Computed values

With DFT-r2SCAN, we obtain for 3C-SiC (F-43m) with P on 3.12% of the C sites (1.5×10²¹ cm⁻³) (periodic array of neutral dopants, at the undoped r2SCAN lattice, no spin-orbit coupling) (remark: not checked against measurements) an energy shift of the top of the valence band on doping, with the cores of the host atoms lined up of -0.010 eV, a valence-band-edge spectral weight after doping of 97 %, a P character of the VBM of 4.5 %, a ΔE$_{C}$ on doping (host-core aligned) of -0.110 eV, a Bloch spectral weight of the CB edge of 99 % and a percentage contribution of phosphorus to the conduction band minimum (CBM) of 3.0 %.
With ωB97X-D3(BJ), we obtain for an intermediate complex in the ligand exchange WCl$_{5}$ + AlI$_{3}$ → WCl$_{4}$I + AlClI$_{2}$ in the gas phase (doublet, with both the old and the new bonds) a ΔS with respect to the free reactants at 298 K and 1 bar of -171.5 J/(mol K), a net charge of the first reactant fragment from Hirshfeld population analysis of 0.06 e and a fragment spin population of reactant 1 of 0.96.
Calculations on the electron-induced ion-pair dissociation of gaseous Mo(C$_{2}$H$_{4}$)(CO)$_{4}$ into CO⁺ and Mo(C$_{2}$H$_{4}$)(CO)$_{3}$⁻ with ωB97M-V//ωB97X-D3(BJ) (remark: not checked against measurements) yield a 0 K thermochemical threshold energy of 14.27 eV.
With ωB97M-V without VV10//ωB97X-D3(BJ), we obtain for gaseous Y(NH2) (name: amidoyttrium) a dipole moment μ of 0.09 D.